Simulation summary

Compound  Case  Functional  Remark  Result
clean (0001) surface of ruthenium  surface Ru atom (bonded to 9 Ru, and to O of the adsorbate; level with the adsorbate-free surface's top heavy atom; one of 3 alike) beside intact adsorbed Si(OEt)4, 0.99 nm⁻² coverage  PBEsol ΔSCF on r2SCAN+rVV10 geometries  its lab check passed, but had no case like this  ruthenium 3d5/2 electron binding energy below the Fermi level after calibration against a single experimental peak 279.79 eV; ΔBE(Ru 3d5/2) vs. the substrate peak -0.20 eV
bare RuAl(110)  surface Ru atom (bonded to 6 Al and 4 Ru, and to N of the adsorbate; 0.3 Å above the adsorbate-free surface's top heavy atom; one of 2 alike) beside intact adsorbed ZrCp(NMe2)3, coverage 1.00 per nm²  RPBE ΔSCF on r2SCAN+rVV10 geometries  its lab check passed, but had no case like this; its calibration, in a metal, may not carry over  ruthenium 3d5/2 electron binding energy below the Fermi level after calibration against a single experimental peak 278.99 eV